When Ir_3/h-BN monolayer (lowest form found, unreacted with the surface) is calculated with rev-vdW-DF2 (remark: the same calculation in r2SCAN+rVV10 missed its lab check), the binding energy per atom against isolated adatoms (positive if bound) is 2.31 eV.
We ran harmonic transition-state theory on optB88-vdW//rev-vdW-DF2 on decomposition of surface-bound SiH₃OC(CH₃)(CHC(CH₃)(O)) to adsorbed acetylacetonate and adsorbed SiH₃ on iridium (100) (acac: acetylacetonate) (remark: the same calculation in rev-vdW-DF2 missed its lab check on barriers; a lower, chelated state may have been missed; the path may rise further; it probably has a faster way to split; only an estimate, as no saddle converged; a reactant or product has no intact minimum; further bonds break past the saddle) and found that its log10 of the forward rate constant in s⁻¹ (200 °C) is 11.1, its log10 of the forward rate constant in s⁻¹ (300 °C) is 11.3 and its log10 of the forward rate constant in s⁻¹ (400 °C) is 11.4.
We ran optB88-vdW//rev-vdW-DF2 on adsorbed TaBr₅ on Si-terminated TaSi₂(101̄2) carrying 7.9 pre-adsorbed Cl per nm² (1.53 nm² cell) (remark: the same calculation in rev-vdW-DF2 missed its lab check on clean surfaces; the surface itself rearranges; the layer rearranges into a lower form than its reference; may include a further rebuilding of the surface) and found that its adsorption energy (negative if bound) is -0.66 eV.
We ran PBEsol on the band of the symmetric Mo-O stretch of O bonded to Mo (one mode per cell) at the reacting site after the step O-H* + MoO2Cl2 → O-MoO2Cl* + HCl on TiN(111) with 1 ML O in the next-layer N positions and H on one third of the O (0.9 nm² cell) (remark: such values missed their lab check in r2SCAN+rVV10; an idealized termination; the product may have lower forms) and found that its harmonic wavenumber is 946 cm-1.
When a single N-for-O substitution in an amorphous oxide with cation composition In:Ga:Zn = 5:1:6 (charge 0, with N bonded to Zn at 1.81 Å, Ga at 1.87 Å, In at 2.12 Å) is calculated with r2SCAN (remark: a learned potential made the glass), the Bader charge of that N is -1.14 e.
We ran r2SCAN on an O atom (bonded to 3 In; 2.78 Å from the defect) at an O vacancy holding one H (charge +1; as H on metal; the missing O was bonded to 3 In; nearest metals In at 2.1 Å, In at 2.2 Å, In at 2.9 Å, In at 3.7 Å and In at 3.7 Å) in a-InGaZnO (In:Ga:Zn = 4:1:1) (remark: not checked against measurements; a learned potential made the glass; without the cell's charged background, about 0.2 eV higher per unit of positive charge; with the core hole its sign may differ) and found that its initial-state O 1s binding-energy shift (relative to its element's mean in the defect-free film) is -0.26 eV and its initial-state O 1s binding-energy shift (relative to the same atom without the defect) is 0.30 eV.
When V_O + F near the Al₂O₃/GaN(0001) interface (1.1 Å into the amorphous Al2O3 from interface 1, the Ga face, (0001), of GaN against Al2O3) is calculated with HSE06 (remark: one site in one model; one charge is only metastable; includes a wider rearrangement of the stack; its depth differs with its charge; this method missed its lab check), the transition level above valence band of GaN (+1/-1) is 3.34 eV.
We ran r²SCAN+rVV10 on the removal of one surface atom as NO(g) on originally bare ZrN(100) in which 2.4 N per nm² were replaced by 2 O apiece (0.84 nm² cell) (remark: not checked against measurements; a rebuilt layer, which a real surface needn't reach; an upper bound) and found that its removal energy (at the easiest site found, with any ligands taken from the surface) is 8.69 eV.
We ran LAK with a full core hole on r²SCAN geometries on an O atom (neighbours Ga at 1.88 Å (which has 4 O), Ga at 1.88 Å (4 O), Zn at 1.95 Å (4 O)) in a-Ga-Zn-O (cation ratio Ga:Zn = 1:2) (defect-free, quenched sample 5, 1 eV broadening, energy scale calibrated to ZnO's measured peak) (remark: not checked against measurements; a learned potential made the glass) and found that its peak cross-section of the O K-edge absorption (1st of 4 peaks) is 1.35 Mb, its peak cross-section of the O K-edge absorption (2nd of 4 peaks) is 0.68 Mb, its peak cross-section of the O K-edge absorption (3rd of 4 peaks) is 0.66 Mb and its peak cross-section of the O K-edge absorption (4th of 4 peaks) is 0.53 Mb.
When Ga on Ti's site next to interstitial H in rutile TiO2 [P42/mnm] (charge -1, spin 1/2, about C1 symmetry, nucleus: O with 3 Ti at 1.88 to 2.04 Å, 2.04 Å from the atom with the most spin) is calculated with r²SCAN on HSE06 geometries (remark: in a test radical the isotropic part was over 25% off the all-electron value), the isotropic ¹⁷O hyperfine coupling a is 3.44 MHz and the axial ¹⁷O hyperfine coupling b (A∥ = a + 2b) is -1.74 MHz.
We ran r²SCAN on r²SCAN+rVV10 geometries on a surface As atom (bonded to Ga and 2 In, and to Si of the adsorbate; 0.4 Å below the adsorbate-free surface's top heavy atom) beside reacted SiH2I2 (split into H2ISi (on As) and I (on In)) on In₀.₅Ga₀.₅As(110) (clean surface) (coverage 0.69 per nm²) (remark: the alloy is an ordered stand-in; other products may be lower) and found that its Bader charge of As (ground state) is -0.91 e and its Bader charge of As (with the core hole, counting its charge) is -0.97 e.
When an O atom (bonded to 1 Ga and 3 Zn; 3.72 Å from the defect) at an O vacancy holding one H (charge -1; as H on metal; the missing O was bonded to 3 In; nearest metals In at 1.9 Å, In at 2.2 Å, In at 2.2 Å, Zn at 3.5 Å and Zn at 3.5 Å) in a-InGaZnO (In:Ga:Zn = 3:1:2) is calculated with LAK on r²SCAN geometries (remark: such values missed their lab check; a learned potential made the glass; it may ionize in a larger cell; metals trap two of the electrons, and in HSE06 such forms are almost never as stable as charge +1; includes a lasting rearrangement of the glass), the quadrupole coupling C_Q of ¹⁷O is 3.69 MHz.
We ran r²SCAN on r²SCAN+rVV10 geometries on a surface O atom (bonded to Hf, and to Si of the adsorbate; accepting an H bond from O; 0.3 Å below the adsorbate-free surface's top heavy atom) beside the adsorbed product of the step O-H* + SiH3(NiPr2) → O-SiH3* + HNiPr2 on HfO₂(1̄11) (monoclinic, hydroxylated, 2.3 terminal OH + 2.3 bridging OH + 2.3 H₂O per nm²) (coverage 0.76 per nm²) (remark: the product may have lower forms) and found that its Bader charge of O (ground state) is -1.51 e and its Bader charge of O (with the core hole, counting its charge) is -0.88 e.
When the reaction O-H* + Cu(acac)2 → O-Cu(acac)* + Hacac (first ligand exchange) on α-phase Al₂O₃(0001) surface after hydroxylation, with an areal density of bridging OH of 15.3 nm⁻² (1.37 nm² cell) is calculated with r²SCAN+rVV10 (remark: this method missed its lab check on barriers; a lower path may exist; the saddle may be that of another motion), the activation barrier (from the adsorbed state) is 1.57 eV, the transition-state energy (relative to the separated reactants) is -0.30 eV, the reverse barrier (from the adsorbed products) is 0.31 eV and the overall barrier (largest rise from any state to a later one, desorption included) is 2.26 eV.
We ran PBEsol on Sr-substituted m-phase Hf₀.₅Zr₀.₅O₂ (P21/c) with a Sr cation fraction of 3.12% and a compensating O-vacancy fraction of 1.56% (clamped to the polar phase's (001) plane at +1% biaxial strain, in its own lowest orientation, one quasi-random Zr16Hf15SrO63 cell) (remark: not checked against measurements) and found that its energy relative to the polar Pca21 film is -41.2 meV per formula unit.
We ran rev-vdW-DF2 on CHCHCCHCHCHCCH* dissociation into CHCCHCHCHCCH* and CH* on Rh(100) (remark: this method missed its lab check) and found that its activation barrier from the adsorbed reactant is 1.14 eV.